DFT results

AlCoIrMn (P4/nmm, No. 129), uniaxial [001] strain of +2.4%, laterally clamped by rVV10 → magnetic moment 1.06 μB/atom
Fr8ZrSnTe8 (Amm2) by HSE06 → density 5.123 g/cm³, mean distance to the nearest neighbour 3.294 Å, lattice constant a 11.17 Å, lattice constant b 11.20 Å, lattice constant c 15.62 Å, mean distance from the Sn site to its 4 nearest neighbours 2.760 Å
cubic LaAlO3 (Pm-3m) by PBEsol → calculated smallest direct gap 3.560 eV [experiment: LaAlO3 (perovskite, R-3c): band gap = 5.6 eV]
Mg4Co8Al3Si (Pm-3m) by r2SCAN → density 5.925 g/cm³, mean distance to the nearest neighbour 2.462 Å, lattice constant a 5.748 Å, mean distance from the Co site to its 14 nearest neighbours 2.654 Å
MgCa2Si2S7 (P-421m, No. 113) by HSE06 → calculated smallest direct gap 4.334 eV, median energy of the optical transitions 7.925 eV
GaIn2Sc2N5 (R3m, No. 160) by r2SCAN → hole mass (harmonic mean over directions) 0.469 m_e
TaMoCo4Al2 (P4/mmm), +1.5% biaxial strain in the (001) plane, other dimensions held by PBEsol+DMFT → largest lasting moment of a d shell in the paramagnet 0.611 μB, largest instantaneous moment of a d shell 1.769 μB, mass enhancement of the quasiparticles 2.055
Cd5Pb3S8 (P3m1, No. 156) by r2SCAN (remark: doubtful) → electron effective mass 0.93 m_e
NaLi2Rh3S6 (R-3) by vdW-DF-cx (remark: doubtful: the k-points may have missed a band edge, or a crossing of bands) → calculated band gap 0.93 eV
Sr2CaMgCl8 (Immm) by PET-OMat-S (machine-learned potential) → volume 29.9 Å³/atom
BaAg2ZnSb (Imm2) by r2SCAN+SOC → density of states within about 0.2 eV of the Fermi level 0.288 states/eV per atom
CdMgSe2 (Amm2, No. 38), biaxial ε_∥ = +1%, (100) plane by SOGGA → onset of strong absorption (10 per μm) 2.816 eV, reflectance at 589 nm 21.64 %, refractive index at 589 nm 2.721, extinction coefficient at 589 nm 0.205, refractive index at 193 nm 2.353, extinction coefficient at 193 nm 2.000
Li2SiSe3 (Cmc21, No. 36) by HSE06 → calculated smallest direct gap 3.507 eV, median energy of the optical transitions 7.262 eV
C2H3P (Cmc21, No. 36) by vdW-DF2 → electron effective mass 1.54 m_e
Zn3CdS2Se2 (Pmm2, No. 25) by HSE12s → lowest optical phonon at the zone centre (negative if imaginary) 52.38 cm⁻¹
FeNi2Nb (P4/mmm, No. 123) by r2SCAN (remark: without LO-TO splitting) → highest zone-center phonon 238 cm-1
A15 IrV3 (Pm-3n, No. 223), biaxial ε_∥ = +1.2%, (110) plane by r2SCAN → energy relative to the unstrained cell 5.268 meV/atom, mean in-plane stress, positive in tension 5.304 GPa
Pd4Hf3Si4 (Immm, No. 71) by HSE06 → density of states within about 0.4 eV of the Fermi level 0.225 states/eV per atom
Ru3Ta2 (C2/m, No. 12) by PBEsol → calculated band gap 0.00 eV
CdSrK2Sb2 (P-4m2, No. 115), fixed Rb2SrCdSb2 cell by HSE06 → calculated band gap 1.02 eV
KNaTl2Cl8 (I-4), -1% uniaxial strain along [100] by PBEsol+D3(BJ) (remark: doubtful) → hole mass (harmonic mean over directions) 2.408 m_e
Ba2Ag4CuGe3 (P-4m2), +1.5% biaxial strain in the (001) plane by mBEEF (remark: doubtful) → density of states within about 0.2 eV of the Fermi level 0.400 states/eV per atom
brannerite-type V2ZnO6, biaxial ε_∥ = -3%, (010) plane by r2SCAN (remark: doubtful) → electron effective mass 1.68 m_e
Cu3SbTe4 (Fmm2, No. 42), I-4 ordered phase by PBEsol → lattice constant a 8.514 Å, lattice constant b 8.535 Å, lattice constant c 11.99 Å, density 6.273 g/cm³, mean distance to the nearest neighbour 2.573 Å
Ni2SrGe2 (I4/mmm, No. 139) by rVV10 → volume 18.5 Å³/atom
Al2NiAu (P3m1, No. 156) by PET-OMat-S (machine-learned potential) → lowest optical phonon at the zone centre (negative if imaginary) 77.83 cm⁻¹
Al3Cu3Pd4Ni2 (P3m1, No. 156) by SevenNet-l3i5 (machine-learned potential) → lowest optical phonon at the zone centre (negative if imaginary) 28.46 cm⁻¹
C8H12O4 (P-1), at 6 GPa by HSE06+D3(BJ) → calculated band gap 4.84 eV
CoCu2Sn4 (C2/m) by PBEsol → density of states within about 0.2 eV of the Fermi level 0.365 states/eV per atom, shear modulus (Hill average) 48.93 GPa, Young's modulus (Hill average) 126.0 GPa, Poisson's ratio (Hill average) 0.288, longitudinal speed of sound in a polycrystal 4.380 km/s, transverse speed of sound in a polycrystal 2.391 km/s
PtRhScCd (F-43m, No. 216) by r2SCAN → volume 16.7 Å³/atom
ZnMgO2 (I-42d, No. 122), biaxial ε_∥ = +1.5%, (001) plane by r2SCAN-L → electron effective mass 0.29 m_e
GaCuKF6 (C2, No. 5) by PBEsol+DMFT → largest lasting moment of a d shell in the paramagnet 0.970 μB, largest instantaneous moment of a d shell 0.985 μB